Computed values

compound  symmetry  system  theory  remark  result
Ir(111) surface, no adsorbates or surface termination groups  -  reaction Co(C5H5)(CO)* → Co(C5H5)* + CO* (further dissociation; following CoCp(CO)2 → Co(C5H5)(CO)* + CO*; the grafted Co is bonded to three Ir of the surface), cell cross-section 1.02 nm² parallel to the surface  r2SCAN+rVV10  a structure isn't fully relaxed; other bonds change too; the initial surface has a lower form  ZPE correction to the reaction energy 0.01 eV
free-standing monolayer SnS (puckered)  -  -  rev-vdW-DF2  -  calculated electronic band gap 1.51 eV
anatase TiO₂ supercell of 8 formula units with 1 Al and 1 P substituting for Ti  -  lowest-energy config. found, stress = 0, SG P1, ideal anatase axes, a ≤ b, single domain, const. strain, T = 0 K  r2SCAN+rVV10 with PBEsol's Born charges and ε∞  this method missed its lab check; the cell is polar, so this may be a frozen ferroelectric's response  mean zero-frequency dielectric permittivity ε(0) 30.3; εs along a 30.6; static permittivity in the b direction 41.5; total (ionic + electronic) dielectric constant in the c direction 18.8
aqueous half-reaction [Ce(HO2)(H2O)7]³⁺ + e⁻ ⇌ [Ce(HO2)(H2O)6]²⁺ + H2O  -  ligand, in any protonation state: peroxide  ωB97M-V/C-PCM//B3LYP-D4 with no outer waters and a literature proton hydration energy  the same calculation in ωB97M-V/SMD missed its lab check  standard half-cell reduction potential versus SHE 2.23 V
a shorted capacitor of wurtzite Al0.67Sc0.33N (0001) between Pt(111) electrodes  -  8 cation planes thick, ordered alloy with zigzag chains of the rarer cation, at -2% biaxial strain, fcc Pt strained to fit the film, abrupt single-domain model, planes counted from the interface that the polarization points away from  r2SCAN+rVV10  not checked against measurements  average Bader charge of the cations in cation plane 1 2.22 e; average Bader charge of the cations in cation plane 2 2.22 e; average Bader charge of the cations in cation plane 3 2.22 e; average Bader charge of the cations in cation plane 4 2.22 e; average Bader charge of the cations in cation plane 5 2.22 e; average Bader charge of the cations in cation plane 6 2.22 e
AlMeCl2 adsorbed on bare TiN(100)  -  molecular adsorption, coverage 0.86 nm⁻²  r2SCAN+rVV10  -  substrate deformation energy E_def,sub 0.41 eV; adsorbate deformation energy 0.88 eV; interaction energy between the deformed adsorbate and the deformed surface -4.00 eV; Ec^nl contribution to E_ads -0.47 eV
gaseous TaO2Br  -  name: bromodioxotantalum  ωB97X-D3(BJ)  -  vibrational zero-point energy 0.180 eV
a-SiO₂ with a surface OH coverage of 4.1 per nm²  -  triethylaluminium adsorbed on a full inhibitor layer of (dimethylamino)trimethylsilane (bound by SiMe3(NMe2) + H* → SiC3H9* + C2H7N; 2.8 per nm²), cell footprint 1.45 nm²  transition-state theory on HSE06-D3(BJ)//r2SCAN+rVV10  not checked against measurements; one patch of a glass that a learned potential made; the slab has a lower form; with estimated vibrations  activation energy of non-dissociative desorption at 250 °C (Arrhenius) 0.64 eV; log10 of the rate coefficient for molecular desorption in s⁻¹ at 150 °C 9.9; log10 of the rate coefficient for molecular desorption in s⁻¹ at 250 °C 11.4; log10 of the rate coefficient for molecular desorption in s⁻¹ at 350 °C 12.3
an extra Ge atom in hydrogenated amorphous silicon carbonitride (SiCN:H) with 39% H  -  Fermi level at mid-gap  PBEsol on r2SCAN geometries  not checked against measurements; the glass is a bond-switching model; no lower charge was tried  q of the most stable charge state 0.00 e
gaseous Zn4(C2H7N2)4(Et)4 (C2H7N2 has SMILES CN(C)[NH-])  -  from the crystal with space group P21/c, 4 formula units per primitive cell  rev-vdW-DF2  -  dipole moment μ 1.04 D; average zinc–carbon bond length 1.997 Å; average zinc–nitrogen bond length 2.128 Å
amorphous In-Ga-Zn-O (In:Ga:Zn = 2:1:3)  -  O atom (bonded to 2 In, 1 Ga and 1 Zn; 2.77 Å from the defect) at an O vacancy holding one H (charge +1; as H on metal; the missing O was bonded to 1 In, 1 Ga and 2 Zn; nearest metals Ga at 1.8 Å, Zn at 2.0 Å, Zn at 2.4 Å, In at 2.6 Å and Zn at 3.5 Å)  LAK on r2SCAN geometries  such values missed their lab check; a learned potential made the glass  ¹⁷O QCC (C_Q) 2.45 MHz
gaseous WOBr2  -  -  PBE0-D3(BJ)  a ground state's spin is unsure  distance from the W center to the coordinated Br atom 2.406 Å; distance from the W center to the coordinated O atom 1.668 Å; IAO partial charge of the central W atom 1.17 e; Bader charge on the central W 1.87 e
gaseous MoI2⁺  -  quartet, cation of: molybdenum diiodide  ωB97X-D3(BJ)  -  vibrational zero-point energy 0.039 eV
amorphous In-Ga oxide (In:Ga = 2:1)  -  O atom (bonded to 3 In and 1 Ga; 2.44 Å from the defect) at an O vacancy (charge 0; the missing O was bonded to 3 In and 1 Ga; nearest metals In at 1.7 Å, In at 2.0 Å, Ga at 2.2 Å, In at 2.7 Å and Ga at 3.3 Å)  LAK on r2SCAN geometries  such values missed their lab check; a learned potential made the glass; includes a lasting rearrangement of the glass  ¹⁷O QCC (C_Q) -2.98 MHz
isolated neutral Si–Tc diatomic system  -  head-on impact, CM-frame energies, lowest electronic state obtained  scalar-relativistic Hartree-Fock  not checked against measurements  minimum internuclear distance at a collision energy of 1 eV 1.889 Å; minimum internuclear distance at a collision energy of 3 eV 1.766 Å; minimum internuclear distance at a collision energy of 10 eV 1.530 Å; minimum internuclear distance at a collision energy of 30 eV 1.289 Å; minimum internuclear distance at a collision energy of 100 eV 1.013 Å; minimum internuclear distance at a collision energy of 300 eV 0.765 Å
reaction 3 IrCp(CO)2(g) + 5/2 Si2H6(g) → Ir3Si5(s) + 3 CpH(g) + 6 CO(g) + 6 H2(g)  -  -  CCSD(T) with measured sublimation enthalpies and rev-vdW-DF2's formation energy of the solid  -  heat of reaction at 298 K (ΔH) -3.78 eV
decomposition of adsorbed CCHCHC to adsorbed CHCHC and adsorbed atomic carbon on the Mo(321) surface  -  -  RPBE//rev-vdW-DF2  not checked against measurements  reaction energy for separately adsorbed reactants and products -0.14 eV
amorphous ZrO2  -  one Ne atom, at one cell's bottleneck, in a ring of 5 Zr and 5 O atoms, centred 1.61 Å from the nearest atom of the undisturbed glass, closest contact Ne to O 2.12 Å  r2SCAN+rVV10  not checked against measurements; a learned potential made the glass; bonds of the glass change  energy barrier for permeation from the gas phase to the highest saddle point on the most favourable path through the glass 3.12 eV; energy barrier for diffusion along the easiest path through the glass (highest point minus lowest-energy site) 2.84 eV; zero-point energy correction to the permeation barrier 0.05 eV
Cl-for-Al substitution at the CSL interface of Al₃Sc(111) and WC-type TaN(0001) (Ta-terminated)  -  1 solute per 0.87 nm², 1:4 surface unit cell match, twist angle 0°, TaN strain -1.6% and -1.6%  DFT-PBEsol  not checked against measurements; an idealized interface, with no sites tried inside the TaN  ΔE_seg for the lowest-energy segregation site, bulk Al₃Sc substitutional reference (negative = attractive) -0.32 eV
OH adsorbed on Al₃Sc(111) exposing both Al and Sc atoms  -  -  optB88-vdW//rev-vdW-DF2  the same calculation in rev-vdW-DF2 missed its lab check  formation energy referenced to gas-phase H₂O and H₂ -1.59 eV
diamond cubic Si  Fd-3m  interstitial Au, charge 0, spin 1/2, about Td symmetry, nucleus: Si with 4 Si at 2.34 to 2.44 Å and 1 Au at 2.49 Å, 2.49 Å from the atom with the most spin, mean of 4 alike  DFT-HSE06  this charge is never the stable one; probably depends on the cell's size; the isotropic part lacks core polarization  A_iso(²⁹Si) -49.4 MHz; ²⁹Si anisotropic hyperfine parameter b (with A∥ = a + 2b) 0.81 MHz
hexagonal molybdenum monocarbide  P6̄m2  H bound to the Mo vacancy  RPBE on rescaled r2SCAN geometries  not checked against measurements  base-10 logarithm of the number of vacancies per host atom needed to bind half of the hydrogen atoms at 100 °C -13.9; base-10 logarithm of the number of vacancies per host atom needed to bind half of the hydrogen atoms at 400 °C -8.1; base-10 logarithm of the number of vacancies per host atom needed to bind half of the hydrogen atoms at 800 °C -5.5
β-Ga₂O₃ (C2/m) with 4.17% Sc occupancy of the Ga sublattice (N_Sc = 1.6×10²¹ cm⁻³)  -  charge-neutral periodic doping, site bonded to 6 oxygen atoms, cell fixed to the undoped r2SCAN lattice, dopant site symmetry m, no spin-orbit interaction  TASK on r2SCAN geometries  not checked against measurements  avg. energy of the Sc d level in the CB (vs. VBM) 6.63 eV; lower edge of the Sc d level in the conduction band relative to the VBM 6.33 eV; top of the Sc-derived d level resonant in the conduction band, referenced to Ev 6.89 eV; occupancy of the Sc d level in the conduction band 0.0 %; Sc site-projected character of the CB-resonant Sc d state 72 %
gaseous Si(NHtBu)  -  name: (tert-butylamido)silicon  binary-encounter-Bethe (BEB) theory on Hartree-Fock orbitals with an ωB97M-V threshold  not checked against measurements  50 eV total electron ionisation (EI) cross-section 15.9 Å²; 70 eV total electron ionisation (EI) cross-section 16.5 Å²; 100 eV total electron ionisation (EI) cross-section 15.8 Å²; 200 eV total electron ionisation (EI) cross-section 12.3 Å²; 500 eV total electron ionisation (EI) cross-section 7.07 Å²; 1000 eV total electron ionisation (EI) cross-section 4.25 Å²